{"compound": "ScIn", "space_group": "#123", "system": "(101) surface plane", "method": "r²SCAN", "surface energy γ [J m-2]": 1.11}
{"compound": "Fe2O(SO4)2", "space_group": "#12", "method": "PBEsol+DMFT at 600 K", "magnetic-ion contribution to the states at the poorer edge of that gap [%]": 43}
{"compound": "half-Heusler LiAlGe", "method": "r²SCAN", "E_form [eV/atom]": -0.37}
{"compound": "FeCo4", "space_group": "I4/m", "method": "r²SCAN", "volume per atom [Å³/atom]": 11.1}